Simulation summary

crystal  space group  case  functional  remark  result
Mo3Al intermetallic  Pm-3n  W-for-Al substitution  r2SCAN + defect scattering theory  not checked against measurements  specific residual resistivity (dilute limit) 36.2 μΩ cm per at.%
ZrAl  Cmcm  off-center N on Al's site  RPBE + defect scattering theory  not checked against measurements; may depend on the cell's size  Δρ_0,avg/c in the dilute limit 65.1 μΩ cm per at.%